Task: estimate the optB88-vdW//r²SCAN+rVV10 result for the reaction O-H* + Hf(OtBu)4 → O-Hf(OtBu)3* + tBuOH (Hf(OtBu)4 = tetrakis(tert-butoxo)hafnium) at a full inhibitor layer of butylphosphonic acid (bound by BuPO3H2 + OH* → PC4H10O3* + H2O; 3.4 per nm²), less one molecule per cell, on amorphous SiO2 with 4.1 OH per nm² (1.45 nm² cell) (remark: not checked against measurements; one patch of a glass that a learned potential made; the separated products may be too high; the slab has a lower form).
Answer: ΔE, separated reactants → separated products -0.07 eV

Task: estimate the r2SCAN meta-GGA result for an O vacancy defect near the interface of an amorphous SiO2 film with a β-Ga2O3(-201) substrate (1.0 Å into the β-Ga2O3 from interface 1, total charge 0, reaction: the O vacancy + H2 → 2 H on its cations) (remark: one path at one site in one model; not checked against measurements).
Answer: relative energy of the initial state (zero: separated neutral site and H2 gas molecule) 0.06 eV, energy of the transition state with respect to the neutral site plus free H2 1.80 eV and energy change from the isolated neutral site and gaseous H2 to the final state -0.13 eV

Q: What does r2SCAN meta-GGA give for PtLi (P-6m2) (remark: not checked against measurements)?
A: The fraction of the Fermi surface area on open sheets is 80 % and the closed electron pocket share of the Fermi surface area is 21 %.

Task: estimate the LC-ωPBE-D3(BJ)/SMD//B3LYP-D4 result for the aqueous cleavage of the Si-N bond of SiCl(OH)2-NHSiH3 (a cluster model of nitride with leftover Cl) by acid hydrolysis with H3O⁺ (3 additional explicit water molecules, 1 M etchant, associative mechanism) (remark: this method missed its lab check).
Answer: Gibbs free energy of the product complex relative to the separated reactants at 25 °C -23.0 kJ/mol